First-principles data

| formula | symmetry | case | functional | remark | result |
|---|---|---|---|---|---|
| gamma-InSe | R3m | As on Se's site, site 3a at 0 0 0.28, in the growth that favours it most | r2SCAN+rVV10 with HSE06 band edges | - | defect formation energy at mid-gap 0.79 eV |
| GaInBa2O5 | Imma | point defect Va_O, 8g site at (0.25, 0.01, 0.25), under growth conditions most favorable to the defect | r2SCAN with HSE06 band edges | further charges may be stable | defect formation energy at mid-gap 0.11 eV |
| Cd4KAs3 | R-3m | (0001) facet, a half-occupied layer of K termination above As | r2SCAN+rVV10 | - | mean of the two principal surface stresses (tension positive) -0.1 N/m |
| hafnium(IV) silicate | I4_1/amd | B_Si-B_Si associate | DFT-HSE06 | the host may rearrange around B_Si–B_Si(0) | complex binding energy (positive = bound) for neutral defects 0.68 eV |